DFT results

When MgIn₂GeN₄ (space group No. 7) is calculated with HSE06, the calculated minimum direct energy gap is 2.16 eV.